Computed values

With r2SCAN on HSE06 geometries, we obtain for F on O's site next to Y on Hf's site in HfO2 (space group Pca21) (charge +1, spin 1/2, on the O site with 3 Hf at a mean 2.10 Å, about C1 symmetry, nucleus: Y with 6 O at 2.19 to 2.36 Å and 1 F at 2.20 Å, part of the defect, 2.36 Å from the atom with the most spin) (remark: the electron may be partly the host's own; the isotropic part lacks core polarization) an isotropic HFCC of ⁸⁹Y of 1.80 MHz and a ⁸⁹Y dipolar hyperfine coupling constant T (A∥ = A_iso + 2T) of -0.53 MHz.
With rev-vdW-DF2, we obtain for Ir(acac)3* on Ir(111) with 11.2 Al* per nm² (1.61 nm² cell, acac: acetylacetonate) (remark: this method missed its lab check on clean surfaces; the surface itself rearranges; the layer rearranges into a higher form than its reference, and a lower one may exist; the search may have missed a lower arrangement of the layer) a ΔE_ads (negative for stable adsorption) of -3.46 eV and a shift in adsorption energy vs. the clean surface (positive if weaker) of -1.23 eV.